First-principles data

ordered TiSi0.5Ge1.5 (C2, no. 5), (100) facet, 8.7 Å thick
functional: r²SCAN
remark: doubtful: it includes the strain energy of another functional's geometry
surface formation energy: 1.46 J/m2

Cu2Zn (Cmcm, no. 63), (001) facet, 7.4 Å thick
functional: PET-MAD-S 1.6 (machine-learned potential)
surface formation energy: 1.60 J/m2